Calculated properties

perovskite BaTiO3, (110) film at 0% biaxial strain, space group R3m, pseudocubic axes a ≤ b | r²SCAN+rVV10 (remark: this method missed its lab check; the cell is polar, so this may be a frozen ferroelectric's response; r2SCAN+rVV10 missed a lab check of how strain shifts anatase's soft mode) | soft-mode share of the ionic permittivity along a 0.22 | soft-mode share of the ionic permittivity along b 0.22
In-doped, O-deficient anatase TiO$_2$ (2 In_Ti + 1 V_O in 12 f.u.), lowest arrangement found, stress-free, space group P1, the ideal anatase cell's axes a ≤ b | DFT (LDA) (remark: the same calculation in r2SCAN+rVV10 missed its lab check) | soft-mode share of the ionic permittivity along a 0.14 | soft-mode share of the ionic permittivity along c 0.13
Ruddlesden-Popper Sr2TiO4 with 1 Ca for Sr in 4 formula units, stress-free, space group Cm, the ideal Ruddlesden-Popper cell's axes a ≤ b | DFT (LDA) (remark: the same calculation in r2SCAN+rVV10 missed its lab check; the cell is polar, so this may be a frozen ferroelectric's response) | soft-mode share of the ionic permittivity along a 0.35